Simulation summary

HSE06 hybrid DFT gives AgAlRu3W3 (No. 25) a computed energy band gap of 0.00 eV.
r2SCAN meta-GGA gives N4Ti5 (No. 87) a volume per atom of 10.5 Å3/atom.
PET-OMat-S (machine-learned potential) gives CuFe3 (No. 221) (remark: without LO-TO splitting) a maximum zone-center phonon frequency (no LO-TO splitting) of 287 cm^-1.
HSE06+D3(BJ) gives IOY (No. 166) a computed energy band gap of 3.22 eV.
PET-OMat-S (machine-learned potential) predicts that F5In2Pd (No. 123) ((001) in-plane biaxial strain of +2%) has a strain energy of 1.602 meV per atom and an average in-plane stress (tensile positive) of 0.623 GPa.
BEEF-vdW gives Al2Hf2Ni3Pd (No. 156) (remark: doubtful: it includes the strain energy of another functional's geometry) a formation energy of -0.64 eV atom⁻¹.
HSE06 hybrid DFT predicts that BeSnPAs (Cc) has a computed energy band gap of 1.39 eV.
SevenNet-0+D3(BJ) (machine-learned potential) predicts that C4H12Br4CuN2 (No. 15) (remark: doubtful: it relaxed to a cell whose proportions differ from the given one's by over 8%) has a softest optical mode frequency at q = 0 (negative if unstable) of 23.41 cm^-1.
rVV10 predicts that C15H26O3S (No. 1) (at a pressure of 1 GPa) (remark: doubtful: the cell may not be fully relaxed) has a hole conductivity effective mass (directional harmonic mean) of 4.069 m0.
SevenNet-0 (machine-learned potential) predicts that Au4Ti (No. 87) (-1.5% axial strain in the [110] direction) has a volume per atom of 17.5 Å3/atom.
AM05 predicts that Cl3Cs3MoO3 (No. 146) (remark: doubtful: it includes the strain energy of another functional's geometry) has a formation energy of -2.10 eV atom⁻¹.
DFT (PBEsol) gives Al4N6ScY (No. 6) a shortest Al–X distance (X in the first shell) of 1.998 angstrom and a longest center-to-vertex distance in the Al coordination polyhedron of 2.217 angstrom.
r2SCAN meta-GGA predicts that Mg3NbO4 (Cmmm) has a formation energy of -2.52 eV atom⁻¹.
v2-sregTM gives AlCuNb (No. 74) a DOS near EF (about ±0.2 eV) of 0.520 states/eV per atom.
r2SCAN meta-GGA gives TaNb5C6 (R32) (-1.5% biaxial strain in the (0001) plane) a length of lattice vector a of 6.311 angstrom, a c of 13.39 angstrom, a mass per unit volume of 7.739 g/cc, an average nearest-neighbor distance of 2.101 angstrom, a shortest C–X distance (X in the first shell) of 2.097 angstrom and a longest center-to-vertex distance in the C coordination polyhedron of 2.241 angstrom.
LAK gives GaAlTe2 (I4/mcm) a formation energy of -0.30 eV atom⁻¹.
DFT (PBEsol) predicts that As2Mg (No. 64) (fixed MgP2 cell) has a polycrystalline shear modulus in the Voigt-Reuss-Hill approximation of 40.91 GPa, an E_Hill of 108.8 GPa, a Poisson's ratio (Hill) of 0.330, a polycrystalline longitudinal sound velocity of 5.552 km s⁻¹, an aggregate shear-wave velocity VS of 2.796 km s⁻¹ and a θD from elastic constants of 353.4 K.
SOGGA predicts that Zr4Hg (C2/m) has a volume per atom of 21.6 Å3/atom.
MACE-MPA-0 (machine-learned potential) predicts that Ag5Pd5Sn2 (No. 25) (ordered Pmm2 structure with 58% unlike-atom pairs) has a volume per atom of 17.4 Å3/atom.
DFT-LDA predicts that O6PdSr2Zr (No. 225) has a hole conductivity effective mass (directional harmonic mean) of 1.933 m0.
PET-OMat-S (machine-learned potential) gives Ag2S3SeSnSr (No. 1) (+0.75% axial strain in the [010] direction) a volume per atom of 25.7 Å3/atom.
DFT (PBEsol) gives ZnCdTe2 (P-4m2) a volume per atom of 31.0 Å3/atom.
vdW-DF2 predicts that CaO4SnSr (No. 63) (remark: doubtful: it includes the strain energy of another functional's geometry) has a formation energy of -2.62 eV atom⁻¹.
SCAN gives Cu2ScZn (No. 123) (remark: doubtful: it includes the strain energy of another functional's geometry) a formation energy of -0.21 eV atom⁻¹.
r²SCAN+SOC predicts that CHf6N2 (No. 162) ((10-10) in-plane biaxial strain of -0.5%) has a computed energy band gap of 0.00 eV.
PET-OMat-S (machine-learned potential) gives FeNiPd (No. 44) a volume per atom of 12.2 Å3/atom.
DFT (PBEsol) gives AuGeInS2Se2 (No. 5) (-0.8% axial strain in the [100] direction) a hole conductivity effective mass (directional harmonic mean) of 0.189 m0, a strain energy of 0.449 meV per atom and a uniaxial stress (tension positive) of -0.712 GPa.
r2SCAN meta-GGA gives MoN2Ta3 (No. 156) ((0001) in-plane biaxial strain of -3%) a computed energy band gap of 0.00 eV.
rMS-RPBEl predicts that Cr2AlC (R3m) has a volume per atom of 11.0 Å3/atom.
SOGGA predicts that Au8Rh (No. 139) (-1.5% axial strain in the [001] direction) has a DOS near EF (about ±0.2 eV) of 0.525 states/eV per atom, a strain energy of 0.411 meV per atom and a uniaxial stress (tension positive) of -0.537 GPa.
SevenNet-0 (machine-learned potential) predicts that NiSi2Ti2 (No. 127) (remark: without LO-TO splitting) has a maximum zone-center phonon frequency (no LO-TO splitting) of 451 cm^-1.
DFT (PBEsol) gives D03 Fe3Ga a DOS near EF (about ±0.2 eV) of 0.822 states/eV per atom, an average vF of 2.542 10⁵ m/s, a spin polarization ratio near the Fermi energy of -41.55 %, a polycrystalline shear modulus in the Voigt-Reuss-Hill approximation of 71.40 GPa, an E_Hill of 191.7 GPa and a C11 of 230.8 GPa.